Simulation summary

According to transition-state theory on rev-vdW-DF2, a lone tin adatom on monolayer MoTe2 (remark: the same calculation in r2SCAN+rVV10 missed its lab check on barriers; relaxed in another spin state, of nearly the same energy; assumes that the spin changes freely along the path; functionals disagree on its spin; the prefactor is assumed, and may be tenfold off) has a site-to-site jump frequency per path along the easiest direction at 25 °C of 1.2e+11 s⁻¹ and a site-to-site jump frequency per path along the easiest direction at 100 °C of 3.4e+11 s⁻¹.

At the rev-vdW-DF2 level, a single F adatom on monolayer 1T-SnS2 (remark: not checked against measurements; the program warned about an electronic state) shows an adatom adsorption energy E_ads (gas-phase atom as zero, negative if bound) of -1.880 eV.

According to RPBE//rev-vdW-DF2, the reaction Cu(acac)2(g) → Cu(s) + 9/2 C(s) + 2 CO2(g) + 7/2 CH4(g) (acac: acetylacetonate) (remark: this method missed its lab check, putting depositions too far uphill) has a reaction energy (electronic) of -3.61 eV, a Δ_rG at 200 °C, p_i = 1 bar for every gas of -6.57 eV, a Δ_rG at 300 °C, p_i = 1 bar for every gas of -7.13 eV and a Δ_rG at 400 °C, p_i = 1 bar for every gas of -7.67 eV.

According to LAK on r²SCAN geometries, an O atom (bonded to 2 In and 1 Ga; 3.47 Å from the defect) at an O vacancy holding two H (charge 0; as two H on metals; the missing O was bonded to 3 In; nearest metals In at 1.9 Å, In at 2.1 Å, In at 2.3 Å, In at 3.1 Å and Ga at 3.4 Å) in amorphous InGaZnO_x (In/Ga/Zn molar ratio 2/1/1) (remark: such values missed their lab check; a learned potential made the glass) has a ¹⁷O C_Q of 4.59 MHz.

According to TASK on r²SCAN+rVV10 geometries, a shorted FeCAP made of (001)-oriented Pca21 Hf0.5Zr0.5O2 and Mo(110) electrodes (8 cation planes thick, ordered alloy, bcc Mo strained to fit the film, abrupt single-domain model, polarization counted from cubic fluorite, with 1/2 O removed and 1/2 N added for each outermost cation at its top interface, at the top electrode) (remark: the same calculation in r2SCAN+rVV10 missed its lab check; includes any change in the interface's bonding) has a change in electron barrier height on polarisation reversal (pointing away from the electrode minus towards it) of 0.04 eV.

At the optB88-vdW//rev-vdW-DF2 level, the reaction ZrCl* + H* → Zr* + HCl* on Al-terminated D023-ZrAl3(110) (remark: this method puts whole depositions too far uphill) shows a ΔE_rxn (species adsorbed separately) of 2.67 eV.

At the r²SCAN ΔSCF on r²SCAN+rVV10 geometries level, an Al atom (bonded to C and 2 Cl, and to O of the surface) of intact adsorbed AlMeCl2 on Si(100)-(2×1), with one OH and one H on each dimer, and every OH on the same side of the row (coverage 0.85 per nm²) (remark: its lab check passed, but had no case like this; the surface is metastable, as it has a lower form; its calibration, in a metal, may not carry over) shows a binding energy E_b of the aluminum 2p3/2 level with respect to the vacuum level of the surface without adsorbates (calibrated to one measured line) of 78.87 eV.

At the HSE06 ΔSCF on r²SCAN+rVV10 geometries level, a surface O atom (bonded to Si, and to W of the adsorbate; 0.1 Å above the adsorbate-free surface's top heavy atom) beside the adsorbed product of the step O-H* + WF6 → O-WF5* + HF on 4H-SiC(0001) surface with one OH bonded to each topmost Si atom (surface coverage 1.02 nm⁻²) (remark: its lab check passed, but had no case like this; an idealized termination; the product may have lower forms) shows a binding energy E_b of the oxygen 1s level with respect to the vacuum level of the surface without adsorbates (calibrated to one measured line) of 537.22 eV.